Computed values

According to DFT-PBEsol, Cu2MnPbS4 (I-42m) has a total magnetic moment per atom of 0.4 μB per atom. At the vdW-DF-cx level, NbO5Ta (Pm) (ε = +3% along [001], all other strain components zero) (remark: doubtful) shows a hole eff. mass (directional harmonic avg.) of 2.123 m₀.